Computed values

r²SCAN+rVV10 gives CdSnO3 (4H) (space group P31c, zero stress) (remark: not checked against measurements; the 4H hexagonal cell's phonons weren't tested) an average length of the bonds to cadmium of 2.258 Å, a Cd effective coordination number of 4.7, an average length of the bonds to tin of 2.072 Å and a Sn effective coordination number of 5.9. optB88-vdW//rev-vdW-DF2 gives the reaction CH3C* → CH2C* + H* on Ir(211) (remark: the same calculation in rev-vdW-DF2 missed its lab check) an E_a from the adsorbed reactant of 0.68 eV. r²SCAN predicts that two H trapped at one O vacancy in amorphous InGaZnO4 (per-site values, averaged) (remark: a learned potential made the glass; not checked against measurements) has an energy of reaction per H for incorporation of H from H2 gas into the vacancy, q = 0 before and 0 after filling, E_F at CBM (negative = exothermic) of 0.14 eV and an energy of reaction per H for incorporation of H from H2 gas into the vacancy, q = +2 before and 0 after filling, E_F at CBM (negative = exothermic) of 0.24 eV. r²SCAN+rVV10 with HSE06 band edges predicts that a Ta interstitial defect in rhombohedral indium(II) selenide (remark: a lower state may be missing; a charge may not be stable) has a max. stable charge state q of 3 e. r²SCAN+rVV10 gives the reaction aniline → NHPh* + H* (by N-H scission) on aminated m-HfO2(001) (3.8 μ-NH2 and 3.8 μ-OH per nm²) (surface cell area 1.06 nm²) (remark: the slab has a lower form) a H–N separation at the saddle point for the bond that forms of 1.23 Å, a N–Hf separation at the saddle point for the bond that forms of 2.32 Å, a N–H separation at the saddle point for the bond that breaks of 1.40 Å and a lower bound for the imaginary normal-mode frequency of the first-order saddle point of 919 cm⁻¹. r²SCAN ΔSCF predicts that the vacancy-Si pair (V_La–Si_La) in hexagonal lanthanum sesquioxide (charge -2, atom: O with 3 La at 2.28 to 2.31 Å, 2.5 Å from the defect) (remark: such values missed their lab check) has an oxygen 1s core-electron binding energy minus its value at the same site in the defect-free lattice of -0.59 eV, an O 1s binding energy minus its site-averaged value in the defect-free lattice of -0.46 eV, an initial-state contribution to the O 1s core-level shift relative to the same site in the perfect crystal of -0.57 eV and a screening contribution to the O 1s binding-energy shift with respect to the corresponding site in the pristine crystal of -0.02 eV. r²SCAN gives polar orthorhombic (Pca21) ZrO2 with Y on 6.25% of the cation sites and Ta on 6.25% of the cation sites (zero stress, one Zr28Y2Ta2O64 special quasirandom structure (SQS)) an average clamped static dielectric constant of 26.3, an ε_a at fixed strain (static, long axis) of 22.2, an ε_22^S (static) of 28.7 and a static dielectric tensor component ε_33 at fixed strain, with 3 along the polar axis c of 28.0. PBEsol + Boltzmann transport with a constant mean free path gives LaIrP (space group #109) (at the r2SCAN equilibrium geometry) (remark: the same calculation in r2SCAN missed its lab check; a component's sign depends on the scattering that is assumed) an initial slope dρ_H/dB of the ordinary Hall resistivity for B ∥ a at 295 K (negative if electron-like) of 2.48 ×10⁻¹⁰ m³/C, a weak-field ordinary Hall constant at 295 K for a c-axis field (positive if hole-like) of 1.02 ×10⁻¹⁰ m³/C and a direction-averaged ordinary low-field Hall coefficient R_H at 295 K (negative for electrons) of 1.99 ×10⁻¹⁰ m³/C. PBEsol ΔSCF on HSE06 geometries predicts that an Al atom (bonded to 5 O at 1.81 to 1.99 Å; 4.9 Å into the amorphous Al2O3 from the interface) in a stack of a-Al2O3/a-In3GaZn2O8 stack (remark: atoms' shifts narrowly missed their lab check; one small model of the interface; the frozen core made Al's shifts 12% off in test molecules) has an Al 2p core-electron binding energy shift (ΔCEBE), with the a-Al2O3 interior average set to zero of 0.34 eV, an Al 2p XPS shift (initial-state part, referenced to the average peak position inside the amorphous Al2O3 film) of 0.30 eV and an Al 2p final-state shift vs. the mean BE inside the a-Al2O3 layer of 0.04 eV. RPBE ΔSCF on r²SCAN+rVV10 geometries gives an F atom (bonded to Mo, and to Al of the surface; F-Mo 2.21 Å, F-surface Al 1.78 Å; one of 2 alike) of intact adsorbed MoF6 on bare, unpassivated (110) NiAl (at a coverage of 1.08/nm²) (remark: not checked against measurements; partly dissociated, with a bond stretched by over 18%) a chemical shift of the fluorine 1s binding energy relative to fluorine bonded to molybdenum in MoF6 vapour, corrected by adding the work function of the adsorbate-free surface of -3.75 eV. r²SCAN+rVV10 predicts that non-polar orthorhombic (Pbcn) Hf0.5Zr0.5O2 with Ce on 3.12% of the cation sites (stress-free, one quasi-random Zr16Hf15CeO64 cell) has an effective coordination number of cerium of 5.8, an average bond distance of Ce to its bonded neighbors of 2.231 Å, an effective coordination number of hafnium of 5.8, an average bond distance of Hf to its bonded neighbors of 2.083 Å, an effective coordination number of zirconium of 5.8 and an average bond distance of Zr to its bonded neighbors of 2.096 Å. PBEsol on r²SCAN geometries predicts that Rh at an Ni site in a-Ni50Ta50 (mean across local environments, one per site) (remark: not checked against measurements; a learned potential made the glass; only 2 sites gave a value) has a substitution energy relative to bulk Rh and bulk Ni of -0.22 eV. B3LYP-D4/C-PCM with no outer waters gives [Pt(NH2OH)(H2O)3]²⁺ dissolved in water (square planar, singlet, ligand bound by 1 amine N, protonated at O on N; ligand, in any protonation state: hydroxylamine) a Pt–N_amine bond distance of 2.014 Å, a shortest Pt–O_w bond distance of 2.045 Å and a longest Pt–water bond distance of 2.084 Å. transition-state theory on HSE06-D3(BJ)//r²SCAN+rVV10 gives the reaction Ru(tmm)(CO)3 → Ru(tmm)(CO)2* + CO (Ru(tmm)(CO)3 = tricarbonyl(trimethylenemethane)ruthenium) at a full inhibitor layer of acetylacetone (enol) (bound by Hacac + OH* → C5H7O2* + H2O; 2.0 per nm²) on amorphous TiO2 with 4.1 OH per 100 Å² of surface (supercell area 1.46 nm², p_gas = 10 Pa) (remark: not checked against measurements; an unconfirmed saddle; one patch of a glass that a learned potential made; with estimated vibrations) a log10 of the rate constant from the adsorbed state in s⁻¹ at 250 °C of -7.3. LC-ωPBE-D3(BJ)/SMD//B3LYP-D4 with no outer waters gives the aqueous conversion of [Ba(NO3)(H2O)8]⁺ (distorted capped square antiprismatic, singlet, ligand bound by 1 O) to [Ba(NO3)(H2O)7]⁺ (capped square antiprismatic, singlet, ligand bound by 2 O) (balanced by liquid water; ligand, in any protonation state: nitrate) (remark: not checked against measurements) a standard Gibbs free energy change at 25 °C of -25.0 kJ/mol. CCSD(T)//PBE0-D3(BJ) gives the gas-phase reaction CH2CHOH → CH2CO + H2 (remark: the same calculation in ωB97M-V missed its lab check on main-group barriers) an enthalpy of activation at 298 K for a single step of 356.7 kJ/mol.